First-principles data

Ti2ON2 (space group No. 1) | r2SCAN shifted to the HSE06 gap | refractive index n (λ → ∞): 3.01 | electronic contribution to the dielectric constant: 9.07 | index of refraction n for 589 nm light: 3.37 | Δn (long-wavelength limit): 0.067 | Δn(589 nm): 0.122 | absorption threshold for vertical transitions at α = 1 μm⁻¹: 2.31 eV
Ni5Ga3Sn2 (space group No. 63) | r2SCAN meta-GGA | ε_2^inter(3 eV): 11 | ε_2^inter(5 eV): 12
Ta4SiC2 (space group No. 63) | r2SCAN meta-GGA | ε_2^inter(0.5 eV): 80 | ε_2^inter(0.75 eV): 66 | ε_2^inter(1 eV): 48 | ε_2^inter(1.25 eV): 35 | ε_2^inter(1.5 eV): 25 | ε_2^inter(2 eV): 26
Cr5O8 (space group No. 12) | r2SCAN+U | Cr 3d PDOS per atom integrated over occupied states: 4.1 | E_F-referenced center of mass of the occupied Cr 3d partial DOS: -3.04 eV | O 2p PDOS per atom integrated over occupied states: 5.0 | E_F-referenced center of mass of the occupied O 2p partial DOS: -4.21 eV
YTaPt6 (space group No. 123) | r2SCAN meta-GGA | bulk modulus B: 225 GPa
MgFeAs (space group No. 129) | r2SCAN meta-GGA | largest magnetic moment from the spin density integrated over an atomic sphere: 2.90 μB
TlSrFe2Br8 (space group No. 1) | HSE06 hybrid DFT | calculated minimum direct band gap: 2.21 eV | calculated E_g^SOC: 1.46 eV
Hf2ZrGeO8 (space group No. 121) | HSE06 hybrid DFT | calculated minimum direct band gap: 6.09 eV | calculated E_g^SOC: 5.99 eV | calculated direct band gap with SOC: 6.09 eV
Ag4HgCl8 (space group P-1) | r2SCAN+rVV10 | d_NN(Hg–Cl): 2.41 Å | d_NN(Ag–Cl): 2.46 Å
Hf2IrAl3 (space group P63/mmc) | r2SCAN meta-GGA | density of states at the Fermi level: 0.54 per eV per atom
Nb14WFe (space group No. 65) | r2SCAN meta-GGA | calculated E_g^SOC: 0.00 eV
MoIr3Al2 (space group No. 123) | r2SCAN meta-GGA | ε_2^inter(3 eV): 19 | ε_2^inter(5 eV): 9.0
Nb2V4C3S3 (space group No. 15) | r2SCAN meta-GGA | average volume per atom: 12 Å3/atom
LaPt2Zn5 (space group No. 71) | r2SCAN meta-GGA | plasma frequency: 5.11 eV | √⟨v_F²⟩: 6.57 ×10⁵ m/s | resistivity–mean free path product (ρλ): 13.2 ×10⁻¹⁶ Ω m² | minimum plasma energy ħω_p: 4.16 eV | maximum plasma frequency: 5.78 eV | ρλ product along the best axis: 10.4 ×10⁻¹⁶ Ω m²
Ni2PtSn (space group No. 225) | r2SCAN meta-GGA | average volume per atom: 14 Å3/atom
KSeO3F (space group No. 164) | r2SCAN meta-GGA | valence-band separation E_v1 − E_v2: 0.00 eV
K5Mo4O14F (space group C2/c) | r2SCAN meta-GGA | mean atoms-in-molecules (AIM) basin volume for K: 19.5 Å³ | mean atoms-in-molecules (AIM) basin volume for Mo: 10.0 Å³ | mean atoms-in-molecules (AIM) basin volume for O: 17.4 Å³ | mean atoms-in-molecules (AIM) basin volume for F: 14.3 Å³
LaSe2I2 (space group No. 2) | r2SCAN+rVV10 | formation energy relative to the convex hull: 77 meV per atom | E_coh: 3.78 eV atom⁻¹ | density ρ: 4.38 g/cm^3 | energy of formation including the spin-orbit interaction: -1.269 eV atom⁻¹
BaPd2SnAs (space group No. 129) | r2SCAN meta-GGA | EFG V_zz (Ba): 2.66 ×10²¹ V/m² | asymmetry parameter of the electric field gradient at Ba: 0.00 | Ba NQCC (absolute value): 15.2 MHz | highest Ba NQR frequency: 7.58 MHz | EFG V_zz (Sn): -14.6 ×10²¹ V/m² | asymmetry parameter of the electric field gradient at Sn: 0.00
La2RhCuAs2O2 (space group No. 115) | r2SCAN meta-GGA | ε_2^inter(3 eV): 7.4 | ε_2^inter(5 eV): 6.7
CeCu5Sn (space group No. 62) | r2SCAN meta-GGA | nearest-neighbour spacing d(Cu–Cu): 2.49 Å | d_NN(Cu–Sn): 2.67 Å | d_NN(Ce–Cu): 2.89 Å
C11H11ClFeSi (space group Cc) | r2SCAN+rVV10 | effective mass of electrons: 8.20 m_0
ScRuRhAl (space group F-43m) | r2SCAN meta-GGA | plasma frequency: 5.55 eV | √⟨v_F²⟩: 5.50 ×10⁵ m/s | resistivity–mean free path product (ρλ): 9.26 ×10⁻¹⁶ Ω m²
Sc2FeAgC (space group No. 123) | r2SCAN meta-GGA | shear elastic modulus: 67.8 GPa | E: 171 GPa | Poisson's ratio ν: 0.26 | density ρ: 5.61 g/cm^3 | B: 117 GPa | universal anisotropy index A^U: 0.76
SrMgAu4Zn2 (space group No. 166) | r2SCAN meta-GGA (remark: metallic, and in good metals electrons carry most of the heat) | Pugh's ratio B/G: 3.33 | longitudinal sound velocity: 3.04 km/s | sound velocity v_T (shear mode): 1.41 km/s | average acoustic velocity: 1.58 km/s | Θ_D: 174 K | amorphous limit of the lattice thermal conductivity: 0.44 W m-1 K-1
FeNi2Pd9 (space group No. 123) | r2SCAN meta-GGA | mean atoms-in-molecules (AIM) basin volume for Fe: 10.6 Å³ | mean atoms-in-molecules (AIM) basin volume for Ni: 11.2 Å³ | mean atoms-in-molecules (AIM) basin volume for Pd: 15.2 Å³
Ca2AuSn2 (space group No. 12) | r2SCAN meta-GGA | average volume per atom: 26 Å3/atom
Sc6Pt5Al (space group No. 10) | r2SCAN meta-GGA | mean atoms-in-molecules (AIM) basin volume for Sc: 10.4 Å³ | mean atoms-in-molecules (AIM) basin volume for Pt: 27.3 Å³ | mean atoms-in-molecules (AIM) basin volume for Al: 17.6 Å³
La5YTe6 (space group No. 12) | r2SCAN+rVV10 | shear elastic modulus: 23.9 GPa | E: 63.5 GPa | Poisson's ratio ν: 0.33 | density ρ: 6.52 g/cm^3 | B: 61.8 GPa | universal anisotropy index A^U: 7.2
SrSbTeO6 (space group No. 163) | r2SCAN meta-GGA | mean Bader charge on strontium atoms: 1.71 e | mean Bader charge on antimony atoms: 3.02 e | mean Bader charge on tellurium atoms: 2.79 e | mean Bader charge on oxygen atoms: -1.25 e
Sr2SnO(PO4)2 (space group C2/c) | r2SCAN meta-GGA | bulk modulus B: 105 GPa
Au6In2Sb (space group P-3m1) | r2SCAN meta-GGA | formation enthalpy: -0.1 eV atom⁻¹